First-principles data

When AsCd4Na4P3 in P-43m is calculated with LC-ωPBE (remark: doubtful: it includes the strain energy of another functional's geometry), the mixing energy relative to NaCdAs and NaCdP in the F-43m structure is 2.501 meV/atom.